Computed values

At the HSE level, a neutral Se vacancy (site 3 of 4) in MgPb2Se3 (space group P-3m1) (48-atom cell) shows a theoretical width of the largest electronic gap close to EF of 0.545 eV and a theoretical HOMO-LUMO gap of 0.545 eV. According to r²SCAN, Ba3Sc2BiO9 (space group P-3m1) has a cell parameter a of 5.922 Å and a lattice parameter c of 7.269 Å. At the GGA-PBEsol level, ordered RhIn0.2Al0.8 (space group P4/mmm, No. 123) shows a N(E) within ~0.4 eV of EF of 0.260 states/eV per atom. At the mBEEF level, neutral interstitial hydrogen in BaN2Ti (space group P4/nmm, No. 129) (32-atom cell, μi = μi(pure element)) (remark: doubtful: it includes the strain energy of another functional's geometry) shows an energy of formation of 1.01 eV. According to r²SCAN, a neutral palladium self-interstitial in Ca2Pd3Sb4 (space group I4/mmm, No. 139) (36-atom supercell) (remark: doubtful: the result may have an error that comes from the set-up or the analysis) has a displacement d_max of the most displaced host atom of 2.451 Å. At the r²SCAN0 level, gallium on the indium site (next to 4 Sb) in Al2AsIn2Sb3 (space group Pm, No. 6) (1 out of 8) shows a theoretical width of the largest electronic gap close to EF of 1.390 eV and a theoretical HOMO-LUMO gap of 1.390 eV. At the PBEsol+DMFT level, cadmium on the aluminum site (next to 9 Al and 3 Mn) in Al8Mn5 (space group R3m, No. 160) (1 out of 16) shows a maximum dynamically screened moment of a d shell in the paramagnetic state of 1.843 Bohr magnetons and a largest instantaneous d-shell moment m_inst of 2.571 Bohr magnetons. According to r²SCAN, neutral interstitial oxygen in Si3Y4 (space group I-43d, No. 220) (28-atom supercell) (remark: doubtful: the average over energy may be far from the value at the Fermi level itself, and can even change the other way) has a N(E) within ~0.4 eV of EF of 0.322 states/eV per atom.